DFT results

Compound; Space group; Functional; Formation energy [eV/atom]
Co1 Ga1 Sc3; Fmmm; DFT-r2SCAN; -0.3